Calculated properties

PBEsol on rescaled r²SCAN geometries predicts that a free-standing 0.85 nm thick (11-20) film of Al₃Ir (P6₃/mmc) (number of atomic layers: 4, T: 300 K, transport axis: [11̄00]) (remark: not checked against measurements) has a width-normalised Sharvin conductance G_Sh/W of 4.74 G₀/nm, an area-normalized ballistic conductance of 0.430 ×10¹⁵ S/m², a ratio of ballistic conductance per cross-sectional area to that of the bulk of 1.63 and a ratio of electrical conductivity to that of the bulk for a common constant relaxation time of 1.39.

r²SCAN ΔSCF on r²SCAN+rVV10 geometries predicts that a C atom (bonded to H, 2 C and Hf; one of 5 alike) of intact adsorbed HfCp(NMe2)3 on bare hexagonal La2O3(0001) (coverage 0.83 per nm²) (remark: not checked against measurements; a little less sure, as it converged slowly) has a C 1s binding energy shift relative to C bonded to H, 2 C and Hf in gas-phase HfCp(NMe2)3 of -0.97 eV and a ΔE_FS, final-state contribution to the C 1s BE shift relative to C bonded to H, 2 C and Hf in gaseous CpHf(NMe2)3 of -0.89 eV.

B3LYP-D4/C-PCM with no outer waters predicts that [Ga(C₇H₄O₃)(H₂O)₄]+ (solvent: water) (octahedral, singlet, ligand bound by 1 carboxyl O and 1 phenolic O; ligand, in any protonation state: salicylate) has an internuclear distance between the most positively charged H and the O bonded to it of 0.974 Å, a zero-point vibrational energy (ZPVE) of 520.2 kJ/mol and a CN_Ga of 6.

rev-vdW-DF2 on r²SCAN+rVV10 geometries predicts that one He atom in a-WO₃ (guest in the most stable position of one cell, its centre 3.01 Å from the nearest atom of the empty glass, nearest guest–host pair He–O at 3.02 Å) (remark: not checked against measurements; a learned potential made the glass; its cells are open ones, with large voids) has a solution energy (relative to the free gas, negative if bound) of -0.04 eV.

LC-ωPBE-D3(BJ)/SMD//B3LYP-D4 gives the oxidation of the Si-Ge bond of Si(GeH₃)₃-GeH₃, a molecular model of SiGe, by CH₃C(O)OOH with HF in aqueous solution (3 extra explicit H2O, preassociated etchant at 1 mol/L, concerted oxidation) (remark: this method missed its lab check; ωB97M-V's barriers for Ge and SiGe are far above those from measured etch rates) an activation free energy at 25 °C (largest rise from the reactants or any earlier minimum) of 143.0 kJ/mol and a log10 k (Eyring, per bond, k in s⁻¹, 25 °C, 1 M preassociated etchant) of -12.3.

RPBE//rev-vdW-DF2 predicts that SiH₂Cl₂* → SiH₂Cl* + Cl* on Ni/Si-terminated NiSi(111) with 8.6 preadsorbed CO per nm² (slab area 1.16 × 10⁻¹⁴ cm² per cell) (remark: the barrier may be too high, as the path starts above the reactants' lowest state; the layer rearranges into a higher form than its reference, and a lower one may exist; the clean surface's value is doubtful; it binds differently on the clean surface) has a TS energy shift, covered minus clean surface, gas-referenced of 3.59 eV.

r2SCAN predicts that a B atom occupying a Ga lattice site adjacent to a B atom occupying a Ga lattice site in GaN (charge +1, C1 symmetry, local vibrational mode: the 2nd highest of 13 found about its light atoms) (remark: further local modes may be missing) has a mode kinetic energy fraction on the defect B with the shorter nearest-neighbor B–N distance of 0.68, a mode kinetic energy fraction on N at 1.53 Å from the defect's B of 0.13, a proportion of the vibrational mode's kinetic energy carried by an N neighbour 1.52 Å away from the B of the defect (greater share of 2 such neighbours) of 0.08, a mode kinetic energy fraction on N at 1.52 Å from the defect B atom (lower value of 2 such neighbors) of 0.07 and a tilt of the oscillation direction away from the c-axis for the defect's boron with the smaller separation from its nearest nitrogen of 18 deg.

LAK on r²SCAN geometries predicts that the 3C polytype of SiC (F-43m) with zinc substituting for 3.12% of the carbon at a dopant density of 1.5×10²¹ cm⁻³ (periodically doped with neutral impurities, r2SCAN cell parameters from before doping, excluding SOC) (remark: not checked against measurements) has an E_C(doped) − E_C(undoped) with the host cores aligned of 0.067 eV, a CBM spectral weight of 95 %, a Zn share of the CB edge of 3.6 % and a minority-minus-majority spin splitting of the conduction band minimum (CBM) of 0.042 eV.

HSE06-D3(BJ)//r²SCAN+rVV10 predicts that the reaction Hf* + 4 F* + 2 Hhfac(g) → Hf vacancy + HfF2(hfac)2(g) + 2 HF(g) at a top Hf atom (originally bonded to 6 F; already out on the surface, 6.3 Å from its lattice site) on fluorinated m-HfO₂(1̄11) with 18.3 F/nm² (1.31 nm² cell of a rebuilt version of the surface) (remark: r2SCAN+rVV10 missed its lab check on which materials etch; the surface has many rebuilt forms, and lower ones may exist; the surface is metastable, as it has a lower form) has an overall reaction energy per atom removed of 2.02 eV.

r²SCAN on r²SCAN+rVV10 geometries gives a Ti atom (in C6H15O3Ti; bonded to 3 O, and to 2 O of the surface) of the adsorbed product of the step O-H* + Ti(OEt)4 → O-Ti(OEt)3* + EtOH on hydroxylated anatase TiO2(001), with 4.7 terminal OH per nm² (coverage 0.78 per nm²) (remark: the real surface's full reconstruction is left out; the product may have lower forms) a Bader charge on Ti in the ground state of 2.26 e, a Bader charge of Ti with the core hole (hole charge included) of 2.05 e and a screening electrons gained by the adsorbate with the core hole (Bader count, which overstates charge transfer) of 0.48.

DD-PBE0 on HSE06 geometries predicts that La on Hf's site next to P on Si's site in HfSiO4 (I41/amd) (charge +1, spin 1/2, about C2v symmetry, nucleus: O with 1 Si at 1.62 Å, 1 Hf at 2.20 Å and 1 La at 2.29 Å, 2.64 Å from the atom with the most spin, mean of 2 alike) has a Fermi contact hyperfine coupling a_iso of ¹⁷O of -19.0 MHz, a ¹⁷O anisotropic hfi parameter (A∥ − a)/2 of -28.2 MHz, an oxygen-17 quadrupole coupling constant (QCC) of 4.13 MHz and a Voronoi atomic spin population ρ of 0.166 electrons.

r²SCAN+rVV10 gives the etch step (*N)2SiCl2 + HCl(g) → (*N)SiCl3 + *NH (HCl breaking the Si-N back bond; once the site has reacted with 1 HCl; the site also has a dative bond to *NH2) on β-Si3N4(0001) with 6.0 Cl and 6.0 NH per nm² (1.50 nm² cell) (remark: other bonds change too; the saddle covers only a later part of the step) a difference in outward supercell dipole between the transition state and the starting surface (TS minus surface) of -0.05 e Å.

ωB97M-V//r²SCAN+rVV10 gives the reaction O-H* + WF6 → O-WF5* + HF (first ligand exchange) on amorphous Al2O3 with 7.2 OH per nm² (1.11 nm² cell) (remark: not checked against measurements; one patch of a glass that a learned potential made) a reaction energy at the most stable site found, from separated reactants to separated products of -1.04 eV.

rev-vdW-DF2 gives the reaction Mo(PhEt)2* → Mo(PhEt)* + PhEt* on Mo(321) precovered with 9.0 NH per nm² (1.67 nm² cell, PhEt: ethylbenzene) (remark: this method missed its lab check on clean surfaces' barriers; the saddle has no imaginary mode on a rigid slab; the layer rearranges into a higher form than its reference, and a lower one may exist; the search may have missed a lower arrangement of the layer; getting through the layer probably has a higher barrier; it binds differently on the clean surface) a TS energy shift, covered minus clean surface, gas-referenced of 4.83 eV.

HSE06 gives a silicon dangling-bond site (two N and one O back-bonds) occupied by P, near the interface of a Si₂N₂O layer on Si(001) (3.5 Å from interface 1 on the amorphous Si₂N₂O side) (remark: one site in one model; shallow levels aren't counted) a charge state of lowest formation energy over the whole Si band gap of 0.00 e.

LAK on r²SCAN geometries predicts that an O atom (bonded to 1 Ga and 3 Zn at 1.94 to 2.01 Å) in amorphous Ga-Zn-O with Ga:Zn = 1:1 (quenched structure 7, no defects) (remark: such values missed their lab check; a learned potential made the glass) has a ¹⁷O quadrupolar coupling constant C_Q of -2.43 MHz.

LAK on r²SCAN geometries predicts that a Ga atom (bonded to 4 O; 3.83 Å from the defect) at an O vacancy with one H 2.9 Å away (charge -1; as H on metal; the missing O was bonded to 3 In; the metals nearest to the vacant site are In at 1.9 Å, In at 1.9 Å, In at 2.0 Å, Zn at 2.9 Å and Ga at 3.5 Å) in amorphous InGaZnO₄ cooled from the melt at 3 K/ps (remark: such values missed their lab check; a learned potential made the glass; metals trap two of the electrons, and in HSE06 such forms are almost never as stable as charge +1; includes a lasting rearrangement of the glass) has a NQCC C_Q for Ga-71 of -17.7 MHz.

PBEsol ΔSCF on r²SCAN+rVV10 geometries gives a C atom (in C2H5; bonded to 3 H and C) of the adsorbed product of the step ZnEt2 → ZnEt* + Et* on adsorbate-free Cu(110) (θ = 0.93 nm⁻²) (remark: its lab check passed, but had no case like this; the product may have lower forms) a C 1s core-level binding energy (CLBE, Fermi-level reference, aligned to one measured peak) of 284.14 eV.

r²SCAN+rVV10 on rev-vdW-DF2 geometries predicts that an ordered monolayer of the sulfonic acid C12H26O3S (R-SO3H → RSO3* + H*, R = dodecyl, H* on a surface anion) on bare rutile SnO2(110) (remark: not checked against measurements; sensitive to the slab's thickness; a small difference, which magnifies errors) has a grafting energy per additional molecule between grafting densities of 2.33 and 3.11 nm⁻² (negative = favourable) of -3.0 eV.

r2SCAN gives a near-interface Ge dangling bond (back-bonds to 2 Ge, 1 O) with its Ge replaced by B, HfO₂ on Ge(001) (0.3 Å into the germanium from its lower (001) interface with HfO₂ (interface 2)) (remark: one site in one model; one charge is only metastable; the same calculation in HSE06 missed its lab check) an energy of the 0/-1 charge transition level above the valence-band maximum of germanium of 2.42 eV, an energy of the 0/-2 charge transition level above the valence-band maximum of germanium of 1.57 eV and an energy of the -1/-2 charge transition level above the valence-band maximum of germanium of 0.71 eV.

ωB97M(2) with measured sublimation enthalpies gives the reaction CoCp(CO)2(g) + 5 NH3(g) → Co(s) + 5 HCN(g) + 2 CO(g) + 15/2 H2(g) (remark: the same calculation in ωB97M-V missed its lab check) a 298 K reaction enthalpy of 11.00 eV.

transition-state theory with Eckart tunneling on ωB97M-V//ωB97X-D3(BJ) predicts that the gas-phase ligand exchange SiH₂(CH₃)(N(CH₃)₂) + BH₃ → SiH₃N(CH₃)₂ + BH₂CH₃ (remark: not checked against measurements) has a log10 of the high-pressure-limit rate constant (cm³ molecule⁻¹ s⁻¹) at 100 °C of -18.5, a log10 of the high-pressure-limit rate constant (cm³ molecule⁻¹ s⁻¹) at 200 °C of -17.6, a log10 of the high-pressure-limit rate constant (cm³ molecule⁻¹ s⁻¹) at 300 °C of -17.0 and a log10 of the high-pressure-limit rate constant (cm³ molecule⁻¹ s⁻¹) at 400 °C of -16.6.

PBE0-D3(BJ)/SMD//B3LYP-D4 with 12 explicit outer waters gives the aqueous equilibrium [Au(SO4)(H2O)]⁻ + SO4²⁻ ⇌ [Au(SO4)2]³⁻ + H2O (ligand, in any protonation state: sulfate) (remark: the same calculation in ωB97M-V/SMD missed its lab check; the method's mean absolute error on like measurements is 3.3 log units) a base-10 logarithm of the binding constant K at 25 °C of -2.9.

r2SCAN gives an O atom (bonded to 2 In and 1 Ga; 2.70 Å from the defect) at interstitial H (charge -1; as H on metal; nearest metals Ga at 1.6 Å, Zn at 1.8 Å, Ga at 2.8 Å, Ga at 2.9 Å and In at 3.1 Å) in amorphous In-Ga-Zn oxide (In:Ga:Zn = 1:4:1) (remark: such values missed their lab check; a learned potential made the glass; usually not the lowest form at this charge; includes a lasting rearrangement of the glass) a ¹⁷O quadrupolar coupling constant C_Q of 5.17 MHz and an asymmetry η_Q of the quadrupole coupling tensor of 0.21.

CCSD(T)//ωB97X-D3(BJ) predicts that the gas-phase dissociative ionization e⁻ + InCl(OtBu) → In(OtBu)⁺ + Cl + 2 e⁻ (remark: not checked against measurements) has a thermodynamic threshold (T = 0 K) of 10.25 eV.

rev-vdW-DF2 predicts that the reaction CoCl2* + H* → CoCl* + HCl* on Co/Si-terminated CoSi(100) precovered with 15.4 H per nm² (1.17 nm² cell) (remark: this method missed its lab check on clean surfaces' barriers; the program warned about an electronic state; no saddle, and the path may rise further) has a maximum energy along the proposed path relative to the separately adsorbed products of 0.89 eV.

r2SCAN predicts that a Zn atom (bonded to 5 O; 3.04 Å from the defect) at interstitial H (charge -1; as a hydroxyl; nearest metals Zn at 2.5 Å, Ga at 2.5 Å, Zn at 2.6 Å, Zn at 2.7 Å and Zn at 3.0 Å) in amorphous Ga-Zn-O with Ga:Zn = 1:2 (remark: not checked against measurements; a learned potential made the glass; metals trap two of the electrons, and in HSE06 such forms are almost never as stable as charge +1; includes a lasting rearrangement of the glass; without the cell's charged background, about 0.2 eV higher per unit of positive charge; with the core hole its sign may differ) has an initial-state Zn 1s core-level shift (CLS) from the mean Zn binding energy in the defect-free film of 0.46 eV and a defect-induced initial-state shift in the Zn 1s binding energy of the same atom of 0.38 eV.

HSE06 ΔSCF on r²SCAN geometries gives an Al atom occupying a Mg lattice site adjacent to a missing O atom in MgO (charge +1, atom: Mg with 5 O at 2.08 to 2.12 Å, 2.1 Å from the defect) (remark: such values missed their lab check, which had only other elements; the frozen core may make Mg's shifts 10 to 20% too large) a Mg 2p core-electron binding energy shift (ΔCEBE) relative to the pristine lattice of 0.10 eV.

HSE06 gives a Mg atom occupying a Zr lattice site adjacent to a N atom occupying an O lattice site in monoclinic ZrO₂ (P2₁/c) (charge state 0, total spin 1/2, O site with CN = 3 (avg. O–Zr 2.09 Å), point group ≈ C1) a combined contribution of all magnesium atoms to the net spin magnetisation of 0.01 electrons, a combined contribution of all nitrogen atoms to the net spin magnetisation of 0.71 electrons, a combined contribution of all oxygen atoms to the net spin magnetisation of 0.28 electrons and a combined contribution of all zirconium atoms to the net spin magnetisation of 0.00 electrons.

LAK ΔSCF on r²SCAN geometries predicts that a Ga atom (neighbours O at 1.88, 1.92, 1.93 and 1.98 Å; H at 1.66 Å; nearest metal Ga at 2.80 Å; 1.66 Å from the defect) at interstitial H (charge -1; as H on metal; nearest metals Ga at 1.7 Å, Ga at 1.9 Å, Ga at 2.7 Å, Ga at 3.3 Å and Ga at 3.4 Å) in amorphous Ga-Zn oxide (Ga:Zn = 5:1) (remark: not checked against measurements; a learned potential made the glass; usually not the lowest form at this charge; without the cell's charged background, about 0.2 eV higher per unit of positive charge) has a Ga 2p binding energy relative to the average for gallium in the defect-free film of -0.25 eV.

ωB97X-D3(BJ) predicts that the bimolecular gas-phase exchange HfI₄ + Ga(CH₃)₃ → Hf(CH₃)I₃ + Ga(CH₃)₂I has a R_Hf–I (reacting bond in reactant 1) of 2.64 Å, a first-reactant Mayer bond order for the Hf–I bond that undergoes reaction of 1.26, a q(Hf) (Hirshfeld, reactant 1) of 0.39 e, a length of the reacting Ga–C bond in the second reactant of 1.97 Å, a Mayer's bond order for the reacting gallium-carbon bond in the second-listed reactant of 1.03 and a Ga Hirshfeld charge (reactant 2) of 0.52 e.

RPBE//rev-vdW-DF2 predicts that the ring-opening step cyclo[C(CH)CHCHCHCH]* → CHCHCHCHCCH* on Hf/N-terminated HfN(100) (remark: not checked against measurements) has a reaction energy E_rxn, non-interacting separate adsorbates of 0.76 eV.